Computed values

We ran ωB97X-D3(BJ) on gaseous VI⁻ (quartet, anion of: vanadium monoiodide) (remark: a ground state's spin is unsure) and found that its V Hirshfeld charge is -0.52 e, its I Hirshfeld charge is -0.48 e, its spin population (Hirshfeld) of the vanadium atom is 2.96 and its spin population (Hirshfeld) of the iodine atom is 0.04. We ran ωB97X-D3(BJ) on gaseous VCl2 (name: vanadium dichloride) and found that its V Hirshfeld charge is 0.46 e, its partial charge per Cl atom (Hirshfeld) is -0.23 e, its spin population (Hirshfeld) of the vanadium atom is 2.98 and its spin population (Hirshfeld) of each chlorine atom is 0.01. When gaseous VO2F (name: fluorodioxovanadium) is calculated with ωB97X-D3(BJ), the V Hirshfeld charge is 0.86 e, the partial charge per O atom (Hirshfeld) is -0.31 e and the F Hirshfeld charge is -0.25 e. We ran ωB97X-D3(BJ) on gaseous VO(OiPr)3⁻ (doublet, anion of: triisopropoxooxovanadium) and found that its V Hirshfeld charge is 0.48 e, its net Hirshfeld charge on the single-atom oxygen ligand of the central vanadium is -0.45 e, its least positive Hirshfeld charge on one isopropoxo ligand is -0.36 e, its most positive Hirshfeld charge on one isopropoxo ligand is -0.33 e, its spin population (Hirshfeld) of the vanadium atom is 0.95 and its Hirshfeld spin population on the terminal O atom bonded to the central V is -0.05. We ran ωB97X-D3(BJ) on gaseous VO(OMe)⁺ (doublet, cation of: methoxooxovanadium) and found that its V Hirshfeld charge is 1.11 e, its net Hirshfeld charge on the single-atom oxygen ligand of the central vanadium is -0.20 e, its Hirshfeld charge on the methoxy ligand is 0.08 e, its spin population (Hirshfeld) of the vanadium atom is 1.06, its Hirshfeld spin population on the terminal O atom bonded to the central V is -0.07 and its Hirshfeld ρ_spin(OCH₃) is 0.01. When gaseous VO⁺ (triplet, cation of: vanadium monoxide) is calculated with ωB97X-D3(BJ), the V Hirshfeld charge is 1.20 e, the O Hirshfeld charge is -0.20 e, the spin population (Hirshfeld) of the vanadium atom is 2.20 and the spin population (Hirshfeld) of the oxygen atom is -0.20. When gaseous VH3⁻ (quartet, anion of: vanadium trihydride) is calculated with ωB97X-D3(BJ), the V Hirshfeld charge is -0.16 e, the partial charge per H atom (Hirshfeld) is -0.28 e, the spin population (Hirshfeld) of the vanadium atom is 2.97 and the spin population (Hirshfeld) of each hydrogen atom is 0.01. When gaseous VOCl2 (name: dichlorooxovanadium) is calculated with ωB97X-D3(BJ), the V Hirshfeld charge is 0.57 e, the O Hirshfeld charge is -0.26 e, the partial charge per Cl atom (Hirshfeld) is -0.15 e, the spin population (Hirshfeld) of the vanadium atom is 1.06, the spin population (Hirshfeld) of the oxygen atom is -0.08 and the spin population (Hirshfeld) of each chlorine atom is 0.01. We ran ωB97X-D3(BJ) on gaseous V(O)H2 (name: dihydridooxovanadium) and found that its V Hirshfeld charge is 0.57 e, its O Hirshfeld charge is -0.30 e, its partial charge per H atom (Hirshfeld) is -0.13 e, its spin population (Hirshfeld) of the vanadium atom is 1.09, its spin population (Hirshfeld) of the oxygen atom is -0.08 and its spin population (Hirshfeld) of each hydrogen atom is -0.01. We ran ωB97X-D3(BJ) on gaseous VCl2⁺ (triplet, cation of: vanadium dichloride) and found that its V Hirshfeld charge is 0.88 e, its partial charge per Cl atom (Hirshfeld) is 0.06 e, its spin population (Hirshfeld) of the vanadium atom is 2.11 and its spin population (Hirshfeld) of each chlorine atom is -0.05. We ran ωB97X-D3(BJ) on gaseous VS (name: vanadium monosulfide) and found that its V Hirshfeld charge is 0.38 e, its S Hirshfeld charge is -0.38 e, its spin population (Hirshfeld) of the vanadium atom is 3.26 and its spin population (Hirshfeld) of the sulfur atom is -0.26. When gaseous VCl3(NHMe)⁺ (singlet, cation of: trichloro(methylamido)vanadium) is calculated with ωB97X-D3(BJ) (remark: the ion is at best metastable), the V Hirshfeld charge is 0.49 e, the minimum Hirshfeld charge on a single Cl atom is 0.05 e, the highest net charge on an individual chlorine atom from Hirshfeld population analysis is 0.10 e and the Hirshfeld charge on the methylamido ligand is 0.31 e. We ran ωB97X-D3(BJ) on gaseous V(OH)4 (name: tetrahydroxovanadium) and found that its V Hirshfeld charge is 0.60 e, its least positive Hirshfeld partial charge on a hydroxide ligand is -0.16 e, its maximum OH ligand charge (Hirshfeld) is -0.14 e, its spin population (Hirshfeld) of the vanadium atom is 0.93, its minimum Hirshfeld spin population ρ_s of an individual OH ligand is 0.01 and its maximum Hirshfeld spin population on a single hydroxo ligand is 0.03. We ran ωB97X-D3(BJ) on gaseous VO (name: vanadium monoxide) and found that its V Hirshfeld charge is 0.38 e, its O Hirshfeld charge is -0.38 e, its spin population (Hirshfeld) of the vanadium atom is 3.15 and its spin population (Hirshfeld) of the oxygen atom is -0.15. When gaseous VO(NH2)3⁺ (doublet, cation of: triamidooxovanadium) is calculated with ωB97X-D3(BJ), the V Hirshfeld charge is 0.63 e, the O Hirshfeld charge is -0.22 e, the least positive Hirshfeld partial charge on an amido (NH2) ligand is 0.12 e, the highest Hirshfeld charge on an NH2 ligand is 0.35 e, the spin population (Hirshfeld) of the vanadium atom is -0.23 and the spin population (Hirshfeld) of the oxygen atom is 0.02. We ran ωB97X-D3(BJ) on gaseous V(OiPr)2⁻ (triplet, anion of: diisopropoxovanadium) and found that its V Hirshfeld charge is -0.18 e, its Hirshfeld charge on each isopropoxo ligand is -0.41 e, its spin population (Hirshfeld) of the vanadium atom is 2.09 and its Hirshfeld spin population on each isopropoxo ligand is -0.04.